Calculated properties

1. rearranged amorphous Al2O3 with OH, then modified by adding 3.6 HF per nm², recoil ejection of AlF from the surface, collective outward surface-normal recoil of 24.94 eV on AlF with its co-shared ligands, 5 Al-O and 1 F-Al substrate bonds, Al 3.63 Å below the highest atom, 1.11 nm² cell, 0 K, one trajectory: r2SCAN molecular dynamics (remark: a learned potential made the glass) emission angle θ with respect to the surface normal as the AlF(OH) comes clear 46 °, surface-parallel component of the AlF(OH) translational energy at escape 1.62 eV, rotational and vibrational kinetic energy of AlF(OH) on leaving the surface 2.82 eV, kinetic energy of the substrate when the AlF(OH) group clears the surface 3.00 eV, largest slab-atom displacement at the moment the ejected AlF(OH) comes clear 1.37 Å